non-crystalline InGaZnO<sub>4</sub>, O atom (bonded to 2 In and 1 Ga; 3.68 Å from the defect) at interstitial H (charge +1; as a hydroxyl; nearest metals Zn at 2.4 Å, In at 2.7 Å, In at 2.9 Å, Zn at 2.9 Å and In at 2.9 Å)
functional: r2SCAN
remark: such values missed their lab check; a learned potential made the glass; includes a lasting rearrangement of the glass
¹⁷O quadrupolar coupling constant C_Q: 4.93 MHz
asymmetry parameter η of the electric field gradient tensor: 0.33